Calculated properties

Compound; Symmetry; Functional; Width of the hyperbolic frequency range [eV]; Mean imaginary dielectric constant ε₂ due to interband transitions at wavelengths of 800 to 2500 nm
Y6Ru5Zn; #71; DFT-r2SCAN; 0.00; 38